{"formula": "InGaZnO₄ in a low-density amorphous state at 5.24 g/cm³", "case": "O atom (of a hydroxyl; neighbours Ga at 1.88 Å (which has 4 O), In at 2.15 Å (5 O); H at 0.993 Å; 0.99 Å from the defect) at an O vacancy holding two H (charge +2; as one H on metal and a hydroxyl; the missing O was bonded to 2 In and 2 Zn; nearest metals Zn at 1.9 Å, Zn at 2.0 Å, In at 2.3 Å, In at 2.7 Å and Ga at 3.5 Å)", "xc": "HSE06 on r2SCAN geometries", "remark": "such values missed their lab check; a learned potential made the glass", "¹⁷O C_Q [MHz]": 6.08, "quadrupole asymmetry parameter η": 0.74}